First-principles data

Formula  Space group  Functional  Result
Al1 Mg3 Sr4  P4/mmm  r²SCAN  reflectance at 450 nm 58 %; reflectance at 550 nm 63 %; reflectance at 633 nm 55 %; reflectance at 650 nm 54 %
I6 Rb2 U1  P2_1/c  r2SCAN+U  EFG Vzz (Rb) -0.94 ×10²¹ V/m²; EFG asymmetry parameter η at the Rb site 0.61; Rb quadrupolar coupling constant CQ (absolute value) 3.03 MHz; Rb NQR frequency ν_NQR (highest line) 1.60 MHz